DFT results

R8 germanium [R-3], +2.4% biaxial strain in the (0001) plane by DFT-PBE -> lattice constant a 10.26 Å, unit cell dimension c 5.886 Å, density ρ 5.398 g/cm³, average nearest-neighbor distance 2.531 Å, min. Ge–1NN distance 2.517 Å, maximum distance from Ge to its first-shell neighbors 2.578 Å; vs observed: unstrained Ge (diamond, Fd-3m): density = 5.36 g/cm³ (293 K)
In5P2Sb3 [R3m], -1.5% biaxial strain in the (11-20) plane by DFT-PBEsol -> average volume per atom 30.2 A^3/atom
ordered Ga₀.₈₇₅Al₀.₁₂₅P₀.₃₇₅As₀.₆₂₅ [Cm], -0.8% biaxial strain in the (001) plane by PBE0@PBE -> calculated bandgap 2.46 eV
Co₃Ni₂Si₁₀ [R-3m] by GFN1-xTB (tight binding) -> average volume per atom 14.1 A^3/atom